Relaxed structures from a DFT study of the gas-phase abstraction Cu(Me-amd) + NH2 → Cu(CH3NC(CH2)NCH3) + NH3; Me-amd: N,N'-dimethylacetamidinate

They can include metastable forms and fragments. Learned potentials proposed many of the starting structures.

The reactants' complex (4 C, 1 Cu, 11 H and 3 N atoms, doublet), relaxed in ωB97X-D3(BJ):
19
pbc="F F F"
Cu -0.085 0.238 1.794
C 0.437 2.343 -0.665
H 0.517 3.144 0.084
H -0.379 2.625 -1.357
H 1.382 2.339 -1.24
N 0.19 1.094 0.014
C 0.04 -0.073 -0.594
C 0.099 -0.296 -2.082
H 0.249 0.639 -2.636
H -0.833 -0.769 -2.428
H 0.922 -0.986 -2.323
N -0.174 -1.048 0.277
C -0.389 -2.42 -0.11
H -0.506 -3.036 0.794
H 0.459 -2.84 -0.684
H -1.303 -2.556 -0.72
N -0.187 0.48 3.568
H -1.027 0.692 4.09
H 0.588 0.431 4.217
